DFT results

According to vdW-DF2, La2NiAgZn (P2_1/m, monoclinic) (remark: doubtful: it includes the strain energy of another functional's geometry) has an E_f of -0.38 eV atom⁻¹.
At the HSE06 level, Ta7PbW8 (C2/m) (close pair) (remark: doubtful: it includes the strain energy of another functional's geometry) shows a pair interaction energy E_int (negative values indicate attraction) of -0.191 eV.
At the r²SCAN level, a neutral W vacancy (14-fold site) in Nb5W4Al (P4/mmm) (40-atom cell, from the pure elements) shows an energy of formation of 2.83 eV.
At the HSE06 level, a neutral N monovacancy (next to 3 Sc and 1 Sn) in Sc2ZnSnN4 (Pm, monoclinic) (supercell size: 32 atoms, reference: pure elements) (remark: doubtful: it includes the strain energy of another functional's geometry) shows an energy of formation of 2.91 eV.
At the HISS level, the (001) face of Ru2Rh3Pt4 (C2/m, monoclinic) (11.6 Å thick film) shows a work function φ of 5.38 eV.
At the SevenNet-0 (machine-learned potential) level, the (100) surface of YTaGe (P4/nmm) (10.0 Å film) shows a surface energy per unit area of 1.41 J/m².
At the HSE06 level, the (11-20) face of MoMnGaC (P-3m1, trigonal) (7.4 Å thick film) shows a magnetic moment per atom of 0.83 μB per atom.
According to TASK, the (11-20) face of Hf2InN (R3m, rhombohedral) (9.6 Å thick film) has a work function φ of 3.00 eV.
According to r²SCAN+D4, a neutral H interstitial in RaGa2SiSe6 (P1) (30-atom cell) has a net spin magnetization integrated over the cell of 1 Bohr magnetons and a largest atomic spin magnetic moment of 0.342 Bohr magnetons.
According to HSE06, the (001) face of Ta6W5Ru (Immm, orthorhombic) (20.3 Å thick film) has a calculated band gap of 0.00 eV.
According to r²SCAN, Fe substituting for Al in Pt3Al (P4/mbm) (1 in 8) has a cell parameter a of 5.471 Å, a lattice parameter c of 7.883 Å, a ⟨d⟩ from the doped site to its 10 NNs of 2.684 Å and a relative change in mean atomic volume of 0.007 %.
According to LDA, the (110) face of Ge2SbTe4 (C2/m, monoclinic) (7.8 Å thick film) has a work function φ of 4.80 eV.
At the r²SCAN level, the (110) face of AgCu7 (P4/mmm, tetragonal) (9.2 Å thick film) shows a surface energy per unit area of 1.47 J/m².
At the SG4 level, the (110) face of TiNb2Mo (Fm-3m, cubic) (4.5 Å thick film) shows a mean density of states in a window of roughly ±0.2 eV centred on EF of 1.440 states/eV per atom.
According to r²SCAN, S substituting for N in CaPdBN (P4/nmm) (1 in 8) has a cell parameter a of 3.778 Å, a lattice parameter c of 7.741 Å, an average distance from the dopant atom to the nearest neighboring atom of 1.887 Å and a relative change in mean atomic volume of 2.677 %.
At the TASK level, In2SSeTe (Cm, monoclinic) shows a mean density of states in a window of roughly ±0.2 eV centred on EF of 0.225 states/eV per atom.
According to WC, Cu at the Pt position in VPt2Pd6 (Fmmm, orthorhombic) (site fraction 1/6) (remark: doubtful: it includes the strain energy of another functional's geometry) has an energy of substitution of 0.08 eV.
At the HSE06 level, a 2D form of MnAsSe4 (C2/m, monoclinic) (number of layers: 1) (remark: doubtful: it includes the strain energy of another functional's geometry) shows an E_f of -0.22 eV atom⁻¹.
According to r²SCAN+SOC, the neutral La self-interstitial in Ca6LaTe8 (I4/mmm, tetragonal) (30-atom supercell) has a mean density of states in a window of roughly ±0.4 eV centred on EF of 0.172 states/eV per atom.
At the r²SCAN level, YbNbO4 (I4_1/amd, tetragonal) shows an elastic constant C44 of 17.93 GPa, a VRH Poisson's ratio of 0.384, a speed of sound (longitudinal, polycrystalline) of 5.531 km/s, a speed of sound (shear waves, polycrystal) of 2.405 km/s and an elastic Debye temperature θD of 336.1 K.
At the HSE06 level, the (010) face of Ag5In2Sn2 (P-1, triclinic) (10.1 Å thick film) shows a calculated band gap of 0.00 eV.
At the BEEF-vdW level, a neutral Cl monovacancy (site 2 of 3) in TlZnCl3 (Cc, monoclinic) (supercell size: 30 atoms, reference: pure elements) (remark: doubtful: it includes the strain energy of another functional's geometry) shows an energy of formation of 3.43 eV.
At the AM05 level, ordered Zr1.5Ti0.5Ge (Fmm2, orthorhombic) (remark: doubtful: it includes the strain energy of another functional's geometry) shows a ΔH_mix relative to Zr2Ge (I4/mcm) and Ti2Ge (I4/mcm) of 28.98 meV atom⁻¹.
At the r²SCAN level, the (110) surface of TiTaW2 (F-43m) (6.7 Å film) shows a mean NN distance of 2.700 Å, a film thickness (nucleus to nucleus) of 4.603 Å and a minimum nearest-neighbour distance of 2.658 Å.
According to HSE06, the (010) surface of Sc3AsTe2 (C2/c) (6.0 Å film) has a work function φ of 3.41 eV.
At the r²SCAN level, Sb at the Mn position in CsMnAs (P4/nmm, tetragonal) (site fraction 1/8) shows a largest atomic spin magnetic moment of 4.225 Bohr magnetons.
According to HSE06, the (11-20) surface of Hg2Zn2SeTe3 (P3m1) (8.7 Å film) has an EA of 3.92 eV.
According to LDA, Br at the C position in CV2 (P-3m1, trigonal) (site fraction 1/9) has a mean density of states in a window of roughly ±0.4 eV centred on EF of 0.737 states/eV per atom.
According to PET-MAD-S 1.6 (machine-learned potential), Te at the Sb position (site 5 of 5) in In2Al6As3Sb5 (R3m, rhombohedral) (site fraction 1/15) has an energy of substitution of -0.37 eV.
At the r²SCAN level, the (100) surface of HfNb4N5 (I4/m) (7.0 Å film) shows a mean density of states in a window of roughly ±0.2 eV centred on EF of 0.400 states/eV per atom.
At the PBEsol level, the (010) surface of KNaTl2O2 (Cm) (3.5 Å film) shows a surface energy per unit area of 0.33 J/m².
According to MACE-MPA-0 (machine-learned potential), the (10-10) face of Mg2Ge (P-62m, hexagonal) (12.3 Å thick film) has a surface energy per unit area of 0.71 J/m².